DFT results

Q: What does PBE with spin-orbit coupling, by independent particles and with the shift to HSE06's gap, at long wavelengths give for Cs₂PoI₆ [#225] (gap: HSE06, wavelength: 589, thickness: 500)?
A: The Δn(ω→0) (IPA+SOC) is 0.000.